{"compound": "YTaGe", "space_group": "P4/nmm", "method": "r2SCAN", "density [g/cm³]": 8.98, "energy above competing phases [meV/atom]": 5, "states at Fermi level [per eV per atom]": 0.31}
{"compound": "KZrS2F", "space_group": "Pnma", "method": "r2SCAN+rVV10", "density [g/cm³]": 2.97, "energy above competing phases [meV/atom]": 174, "cohesive energy [eV/atom]": 5.01}
{"compound": "MnTi₃Se₆", "space_group": "R3̄", "method": "r2SCAN", "density [g/cm³]": 5.28, "energy above competing phases [meV/atom]": 1, "cohesive energy [eV/atom]": 4.51}
{"compound": "Li2AgF4", "space_group": "C2/c", "method": "r2SCAN", "density [g/cm³]": 4.30, "energy above competing phases [meV/atom]": 33, "cohesive energy [eV/atom]": 3.70}